| Compound | Symmetry | Case | Functional | Remark | Result | measured |
|---|---|---|---|---|---|---|
| manganese metagermanate | Pmma, No. 51 | - | DFT (LDA) | not the ground state | density of states within about 0.2 eV of the Fermi level 0.189 states/eV per atom; spin polarisation near the Fermi level 34.86 %; largest spin moment on one atom 4.268 μB | MnGeO3 (orthopyroxene (enstatite type), Pbca): ordered moment = 4.04 μB (for Mn, 4.2 K, second Mn sublattice, neutron diffraction) |
| MgY2Rh2 | Immm, No. 71 | under an applied pressure of 6 GPa | r2SCAN+SOC | - | density of states within about 0.2 eV of the Fermi level 0.489 states/eV per atom | - |